Q: What does DFT (r2SCAN) give for a gold substitutional on hafnium (Au$_{Hf}$) in o-hafnia [Pca2$_{1}$, No. 29] (remark: the spin is unsure)?
A: The Au site-projected magnetic moment inside the PAW augmentation sphere, defect charge -2 is 0.53 μB.

Q: What does DFT (r2SCAN) give for a gold substitutional on silicon (Au$_{Si}$) in alpha-silicon nitride [P31c, No. 159] (Wyckoff position 6c, coordinated by 4 N at an average distance of 1.74 Å) (remark: the spin is unsure)?
A: The Au site-projected magnetic moment inside the PAW augmentation sphere, defect charge -2 is 0.36 μB.

Task: estimate the DFT (r2SCAN) result for a gold substitutional on gallium (Au$_{Ga}$) in α-gallium(III) oxide (remark: the spin is unsure).
Answer: Au site-projected magnetic moment inside the PAW augmentation sphere, defect charge 0 0.91 μB and Au site-projected magnetic moment inside the PAW augmentation sphere, defect charge -1 0.53 μB